Computed values

Crystal	Space group	System	Method	Remark	Calculated E_gap [eV]	experimental value
CuPt-ordered Ga2PAs	-	(11-20) slab, 8.0-Å-thick slab	HSE06@PBE	-	1.81	bulk GaP0.5As0.5 (alloy, F-43m): band gap 2.05 eV
B2 MnNi	Pm-3m	(110) slab, 12.2-Å-thick slab	revPBE	-	0.00	bulk MnNi (L1_0, P4/mmm): band gap 0 eV (a metal, no gap)
Ta2Y3La3O14	Pm	-	DFT (LDA)	-	3.52	-
CaMn2Pb2	I4/mmm	(100) surface, 4.5 Å film	DFT-PBE	not the ground state	0.00	-